DFT results

* B2 C4 Sc3 Zr1 in Amm2, #38: LAK DOS near E_F (about ±0.4 eV) 0.282 states/eV per atom
* η2-AlCu in C2/m: GGA-PBEsol DOS near E_F (about ±0.4 eV) 0.197 states/eV per atom
* Pt5Au3 in I4/mmm, Pd substituting for Au (next to 4 Au and 8 Pt), 1 in 12: LDA (VWN) DOS near E_F (about ±0.4 eV) 0.996 states/eV per atom
* rocksalt hafnium carbide in Fm-3m, #225: MS2 DOS near E_F (about ±0.4 eV) 0.124 states/eV per atom